DFT results

Crystal & Space group & System & Theory & Calculated band gap [eV] & expt. \\
\hline
tetragonal niobium nitride & I4$_{1}$md, tetragonal & - & HSE06 & 0.84 & NbN (δ, cubic, Fm-3m): band gap 0 eV (a metal, no gap) \\
trigonal Mo$_{3}$Ge$_{2}$Sn & P3m1, trigonal & - & optB88-vdW & 0.00 & - \\
trigonal ordered InP$_{0.5}$As$_{0.25}$Sb$_{0.25}$ & P3m1, trigonal & -3% (0001) biaxial strain, out-of-plane dimension fixed & HSE06 & 0.00 & - \\
tetragonal ordered MgS$_{0.5}$Te$_{0.5}$ & I$\bar{4}$2d, tetragonal & under an applied pressure of 1 GPa & evGW0@r2SCAN & 4.25 & - \\
Fr2RbH3 & I4/mmm & - & HSE06 & 3.06 & - \\
rhombohedral Na$_{2}$TaBiO$_{6}$ & R3, rhombohedral & biaxial ε$_{∥}$ = +1.6%, (0001) plane & rev-vdW-DF2 & 1.01 & - \\
NaCdPTe4 & I-4 & - & HSE06 & 1.65 & - \\
hexagonal SnHgSeTe & P$\bar{6}$m2, hexagonal & - & HISS & 0.00 & - \\